Simulation summary

crystal & symmetry & system & functional & remark & result \\
\hline
ordered HgSe$_{0.5}$Te$_{0.5}$ & Pmn2$_1$ & (110) facet, 4.0 Å thick & DFT (PBEsol) & - & surface energy 0.24 J/m² \\
CuTi2O5 & C2/c & neutral O vacancy (4-fold site), 32-atom cell & r2SCAN meta-GGA & doubtful & computed widest gap near the Fermi level 0.492 eV \\